DFT results

Compound  Space group  Case  Method  Result
MgNbNi2Sb2  No. 115  temperature: 300  PET-OMAD, anharmonic (SCPH), on a structure that the potential relaxed and DFT didn't  lowest static frequency in the superlattice at 300 K by SCPH in a learned potential 58 cm⁻¹; static frequency of the softest mode that doubles the cell at 300 K by SCPH in a learned potential 61 cm⁻¹; anharmonicity σ at 300 K by SCPH in a learned potential 0.20; vibrational free energy at 300 K by SCPH in a learned potential -16.8 meV per atom; temperature from which it is stable by SCPH in a learned potential 0.0 K
CsF  No. 225  temperature: 300  PET-MAD, anharmonic (SCPH) (on a structure that the potential relaxed and DFT didn't)  lowest static frequency in the superlattice at 300 K by SCPH in a learned potential 24 cm⁻¹; static frequency of the softest mode that doubles the cell at 300 K by SCPH in a learned potential 38 cm⁻¹; static frequency of the lowest optical mode at Γ, if it's polar, at 300 K by SCPH in a learned potential 114 cm⁻¹; anharmonicity σ at 300 K by SCPH in a learned potential 0.41; vibrational free energy at 300 K by SCPH in a learned potential -63.2 meV per atom; temperature from which it is stable by SCPH in a learned potential 0.0 K
AgBr2Na  No. 166  temperature: 300  PET-OMAD, anharmonic (SCPH) (on a structure that the potential relaxed and DFT didn't)  lowest static frequency in the superlattice at 300 K by SCPH in a learned potential 18 cm⁻¹; static frequency of the softest mode that doubles the cell at 300 K by SCPH in a learned potential 31 cm⁻¹; anharmonicity σ at 300 K by SCPH in a learned potential 0.48; vibrational free energy at 300 K by SCPH in a learned potential -69.5 meV per atom; temperature from which it is stable by SCPH in a learned potential 0.0 K
ThMgSbN  P4/nmm  temperature: 300  PET-MAD, anharmonic (SCPH), on a structure that the potential relaxed and DFT didn't  lowest static frequency in the superlattice at 300 K by SCPH in a learned potential 24 cm⁻¹; static frequency of the softest mode that doubles the cell at 300 K by SCPH in a learned potential 24 cm⁻¹; static frequency of the lowest optical mode at Γ, if it's polar, at 300 K by SCPH in a learned potential 45 cm⁻¹; anharmonicity σ at 300 K by SCPH in a learned potential 0.24; vibrational free energy at 300 K by SCPH in a learned potential -13.9 meV per atom; temperature from which it is stable by SCPH in a learned potential 0.0 K